First-principles data

Calculations on an isolated slab with 8 metal-atom layers built from bulk ferroelectric Pca21 ZrO2 in the (011) orientation (top and bottom surfaces each with 4 adsorbed H2O per 38 Å² cell, polar direction c) with r²SCAN on r²SCAN+rVV10 geometries (remark: the same calculation in r2SCAN+rVV10 missed its lab check; includes the effect of the field from its faces' net charge; the bare film is only metastable) yield an average adsorption energy E_ads per H2O molecule, referenced to the clean slab (negative if favourable) of -1.198 eV.
With PBEsol on r²SCAN+rVV10 geometries, we obtain for a freestanding (001)-oriented antipolar Pbca Hf0.5Zr0.5O2 thin film with a thickness of 6 cation layers (indexed with a = 10.0 Å, b = 5.2 Å, c = 5.1 Å, alternating Hf/Zr layers, coverage of 5 H2O per 53 Å² surface cell on each side) (remark: the same calculation in r2SCAN+rVV10 missed its lab check; the bare film is only metastable) an average adsorption energy E_ads per H2O molecule, referenced to the clean slab (negative if favourable) of -1.479 eV.
With r²SCAN on r²SCAN+rVV10 geometries, we obtain for an isolated slab with 8 metal-atom layers built from bulk ferroelectric Pca21 HfO2 in the (011) orientation (top and bottom surfaces each with 1 adsorbed HF per 37 Å² cell, polar direction c) (remark: not checked against measurements; includes the effect of the field from its faces' net charge; the bare film is only metastable; it may have no barrier to the lower form; only metastable) an average adsorption energy E_ads per HF molecule, referenced to the clean slab (negative if favourable) of -2.613 eV.